NbCl5 + HBr → NbBrCl4 + HCl TS (protolysis, gas phase), singlet path / ωB97X-D3(BJ) / bond-breaking Nb···Cl distance: 2.55 Å / Nb-Cl Mayer bond order (breaking bond): 0.66 / bond-breaking H···Br distance: 1.66 Å / H-Br Mayer bond order (breaking bond): 0.50 / r_Nb–Br (forming bond): 2.74 Å / Mayer bond order of the incipient Nb···Br bond: 0.61
gas-phase reaction Nb(CH3)3Cl2 + N2H4 → Nb(NH2NH)(CH3)3Cl + HCl / ωB97X-D3(BJ) / Nb–Cl bond distance (reacting bond, first reactant): 2.32 Å / Mayer bond index for the Nb-Cl bond that reacts in the first reactant: 1.15 / q_Hirshfeld(Nb) in the first reactant: 0.79 e / H–N interatomic distance for the bond undergoing reaction in the second reactant: 1.02 Å / Mayer bond order of the second reactant's reacting hydrogen–nitrogen bond: 0.99